Formula, System, Functional, Remark, Total electron-impact ionization cross section at 100 eV [Å²], Total electron-impact ionization cross section at 200 eV [Å²], Total electron-impact ionization cross section at 500 eV [Å²], Total electron-impact ionization cross section at 1000 eV [Å²]
gaseous SeH(CF3), name: hydrido(trifluoromethyl)selenium, binary-encounter-Bethe (BEB) theory on G0W0 levels//ωB97X-D3(BJ), not checked against measurements, 8.98, 7.71, 4.86, 3.04